| crystal | space group | system | functional | remark | result |
|---|---|---|---|---|---|
| Ti2Pb intermetallic | P6_3/mmc | - | PBEsol | doubtful: the average over energy may be far from the value at the Fermi level itself, and can even change the other way | mean density of states in a window of roughly ±0.2 eV centred on EF 0.784 states/eV per atom |
| AgInSn2 intermetallic | Pmm2 | - | HSE06 | doubtful: it relaxed to a cell whose proportions differ from the given one's by over 8% | mean density of states in a window of roughly ±0.2 eV centred on EF 0.360 states/eV per atom; average electron speed at the Fermi level 9.500 10⁵ m/s |
| TiNb2Mo3 intermetallic | Cmm2 | ε_biax = +2.4% in the (100) plane | LDA | - | mean density of states in a window of roughly ±0.2 eV centred on EF 1.085 states/eV per atom |
| TiZrCu | I4mm | - | r²SCAN+rVV10 | - | mean density of states in a window of roughly ±0.2 eV centred on EF 0.564 states/eV per atom; average electron speed at the Fermi level 3.489 10⁵ m/s |
| TaTiW2 intermetallic | Fm-3m | - | LAK | - | mean density of states in a window of roughly ±0.2 eV centred on EF 1.174 states/eV per atom; average electron speed at the Fermi level 5.288 10⁵ m/s |
| silver gallium germanide (AgGa2Ge) | P4/mmm | - | PBEsol | - | mean density of states in a window of roughly ±0.2 eV centred on EF 0.359 states/eV per atom; shear modulus (VRH average) 8.90 GPa; modulus of elasticity (Hill average) 25.72 GPa; elastic stiffness c11 84.91 GPa; elastic stiffness c12 74.28 GPa; elastic stiffness c13 69.45 GPa |
| nickel hafnium arsenide (Ni2HfAs2) | P-3m1 | - | HSE06 | - | mean density of states in a window of roughly ±0.2 eV centred on EF 0.344 states/eV per atom |
| Zr4PdAu intermetallic | P4/mmm | - | LDA (VWN)+SOC | - | mean density of states in a window of roughly ±0.2 eV centred on EF 0.585 states/eV per atom |
| Ti2W | C2/m | - | r²SCAN+SOC | - | mean density of states in a window of roughly ±0.2 eV centred on EF 1.383 states/eV per atom |
| VTa intermetallic | P4/nmm | - | LDA | - | mean density of states in a window of roughly ±0.2 eV centred on EF 1.479 states/eV per atom; average electron speed at the Fermi level 4.086 10⁵ m/s |
| LaNiZn4 intermetallic | P-6m2 | - | HSE12s | - | mean density of states in a window of roughly ±0.2 eV centred on EF 0.467 states/eV per atom |
| BaYPd2Al4 intermetallic | Amm2 | - | r2SCAN | - | mean density of states in a window of roughly ±0.2 eV centred on EF 0.515 states/eV per atom |
| rock-salt LaO | Fm-3m | +3% biaxial strain in the (001) plane | TM | - | mean density of states in a window of roughly ±0.2 eV centred on EF 0.522 states/eV per atom; average electron speed at the Fermi level 6.872 10⁵ m/s; strain energy per atom 24.34 meV per atom; average in-plane stress (tensile positive) 7.410 GPa |
| V2Mn | I4/mmm | - | HSE06 | - | mean density of states in a window of roughly ±0.2 eV centred on EF 0.362 states/eV per atom; average electron speed at the Fermi level 5.872 10⁵ m/s |
| AgCu8 intermetallic | I4/mmm | ε_biax = +0.8% in the (001) plane | BEEF-vdW | doubtful: the k-mesh, or the interpolation on it, may be too coarse | mean density of states in a window of roughly ±0.2 eV centred on EF 0.298 states/eV per atom |
| calcium magnesium oxide (Ca3MgO) | Pm-3m | using the Ba3MgO cell parameters | r2SCAN | - | mean density of states in a window of roughly ±0.2 eV centred on EF 0.516 states/eV per atom |